{"formula": "Ta3B4", "sg": "Immm", "xc": "DFT-PBEsol", "heat of formation [eV/atom]": -0.8}
{"formula": "AlB3N4", "case": "sheet", "xc": "r2SCAN+D4", "CBM depth below vacuum [eV]": 1.2}
{"formula": "Cd3Hg3STe5", "sg": "Cm", "xc": "DFT-PBEsol", "length of lattice vector a [Å]": 16.79, "b-axis length [Å]": 4.511, "c-axis length [Å]": 10.77}
{"formula": "Ta2NbC3", "sg": "I4/mmm", "case": "(0 0 1) face, 20.0 Å film", "xc": "PET-OMAD-S (machine-learned potential)", "surface energy per unit area [J m-2]": 1.5}
{"formula": "HfZrN2", "sg": "P4/mmm", "case": "H_N (next to 2 Hf and 4 Zr), 1 in 16", "xc": "DFT-r2SCAN", "D(E) averaged from about 0.4 eV below to about 0.4 eV above EF [states/eV per atom]": 0.290}
{"formula": "GeSi3", "sg": "Cmcm", "case": "(0 0 1) face, 5.9 Å film, hydrogen-capped", "xc": "SevenNet-0 (machine-learned potential)", "E_surf with the bulk solid and H2 molecules as reference states [J m-2]": 0.036}
{"formula": "CsKAg2O2", "sg": "Immm", "xc": "DFT-PBEsol", "effective mass of electrons [m0]": 0.50}
{"formula": "Ta2O5", "sg": "Pmmn", "case": "(010) surface, 19.7 Å film", "xc": "DFT-r2SCAN", "VBM depth below vacuum [eV]": 5.9}
{"formula": "Sr2Ba2IrRhO8", "sg": "Amm2", "xc": "DFT-PBEsol", "D(E) averaged from about 0.4 eV below to about 0.4 eV above EF [states/eV per atom]": 0.462, "DOS spin polarization near EF [%]": -15.94, "maximum site-projected spin moment [μ_B]": 0.521}
{"formula": "LaYAl2O6", "sg": "P4/mmm", "xc": "DFT-PBE", "E_mix (ref. LaAlO3 and YAlO3, both Pm-3m) [meV atom⁻¹]": 4.084}
{"formula": "W4Mo", "sg": "R-3m", "case": "(0001) face, 13.6 Å film", "xc": "DFT-r2SCAN", "D(E) averaged from about 0.2 eV below to about 0.2 eV above EF [states/eV per atom]": 0.538}
{"formula": "cadmium", "sg": "I4/mmm", "case": "(0 0 1) face, 7.2 Å film", "xc": "DFT-r2SCAN", "remark": "doubtful", "work function φ [eV]": 4.0, "experiment": "Cd (hexagonal close-packed, P63/mmc): work function 4.07 eV (photoelectric)"}
{"formula": "Zr2AlC MAX phase", "sg": "P63/mmc", "case": "neutral C vacancy, 32-atom cell", "xc": "DFT-PBEsol", "D(E) averaged from about 0.4 eV below to about 0.4 eV above EF [states/eV per atom]": 0.495}
{"formula": "B2Te5", "sg": "I4/m", "case": "(1 0 0) face, 7.6 Å film", "xc": "DFT-HSE06", "CBM depth below vacuum [eV]": 3.8}
{"formula": "Hf3ZrN4", "sg": "Imm2", "xc": "PET-OMat-S (machine-learned potential)", "remark": "without LO-TO splitting", "highest phonon wavenumber at q = 0 (without LO–TO splitting) [cm-1]": 630}
{"formula": "Mn3Pt", "sg": "P6_3/mmc", "case": "(0001) face, 7.9 Å film", "xc": "DFT (LDA)", "remark": "doubtful", "surface energy per unit area [J m-2]": 3.1}
{"formula": "LiAg", "case": "slab model of the (10-10) surface, about 8 Å thick", "xc": "WC", "work function φ [eV]": 3.4}
{"formula": "orthorhombic MgSiN2", "sg": "Pna21", "case": "(010) surface, 6.5 Å film", "xc": "DFT-r2SCAN", "mean nearest-neighbour distance [Å]": 1.767, "film thickness measured between the outermost atomic centers [Å]": 5.244, "smallest interatomic separation [Å]": 1.635}
{"formula": "InScO3", "sg": "C2/m", "case": "(0 0 1) face, 6.6 Å film", "xc": "DFT-PBE", "calculated Eg^dir [eV]": 2.957}
{"formula": "MgZn2Cd3O6", "sg": "Cm", "xc": "DFT-PBE", "remark": "doubtful: it includes the strain energy of another functional's geometry", "E_mix (ref. MgZn5O6 and MgCd5O6, both P31m) [meV atom⁻¹]": 5.967}
{"formula": "Nb2AlC MAX phase", "sg": "P6_3/mmc", "case": "Zn_Al, 1 in 8", "xc": "DFT-PBE", "D(E) averaged from about 0.4 eV below to about 0.4 eV above EF [states/eV per atom]": 0.386}
{"formula": "IrPtCu2Al8", "sg": "P422", "xc": "PET-MAD-S 1.6 (machine-learned potential)", "heat of formation [eV/atom]": -0.5}
{"formula": "SnGe", "sg": "P3m1", "case": "P_Ge (site 2 of 3), 1 in 12", "xc": "DFT-PBEsol", "substitutional energy [eV]": 0.4}
{"formula": "Zn4Te3Se", "sg": "P-43m", "xc": "SevenNet-0 (machine-learned potential)", "cell volume per atom [Å^3/atom]": 28}
{"formula": "NiIr3Ge2Si2", "sg": "Fmm2", "xc": "DFT-r2SCAN", "D(E) averaged from about 0.4 eV below to about 0.4 eV above EF [states/eV per atom]": 0.440}
{"formula": "Sc6TaNbO14", "sg": "C2", "xc": "DFT-PBE", "heat of formation [eV/atom]": -3.2}
{"formula": "Be3CdO4", "sg": "Amm2", "xc": "DFT-PBEsol", "length of lattice vector a [Å]": 2.804, "b-axis length [Å]": 6.908, "c-axis length [Å]": 7.746, "calculated density [g/cm^3]": 4.503, "mean nearest-neighbour distance [Å]": 1.672, "mean interatomic distance between cadmium and its 4 nearest neighbouring atoms [Å]": 2.107}
{"formula": "B2 nickel monoaluminide", "case": "(1 1 0) face, 22.3 Å film", "xc": "DFT-PBEsol", "mean nearest-neighbour distance [Å]": 2.460, "film thickness measured between the outermost atomic centers [Å]": 20.41, "smallest interatomic separation [Å]": 2.389}
{"formula": "aluminum tantalate", "sg": "I4_1md", "xc": "DFT-PBEsol", "heat of formation [eV/atom]": -3.0}
{"formula": "Sc3InN4", "sg": "P2/c", "xc": "PET-OMAD-S (machine-learned potential)", "cell volume per atom [Å^3/atom]": 11}
{"formula": "dimolybdenum nitride", "sg": "R-3m", "xc": "rVV10", "remark": "doubtful: it includes the strain energy of another functional's geometry", "heat of formation [eV/atom]": -0.2, "experiment": "Mo2N (phase not stated): formation enthalpy -19.5 kcal/mol, or -0.2819 eV/atom (298 K)"}
{"formula": "HfZrTi2N4", "sg": "Pmmm", "case": "Nb substituting for Zr, 1 in 4", "xc": "DFT-PBEsol", "D(E) averaged from about 0.4 eV below to about 0.4 eV above EF [states/eV per atom]": 0.386}